DFT results

With DFT-r2SCAN, we obtain for the rutile TiO₂ (401)[010] symmetric tilt grain boundary (remark: not checked against measurements) a bulk cleavage energy on the grain boundary planes of 2.17 J/m².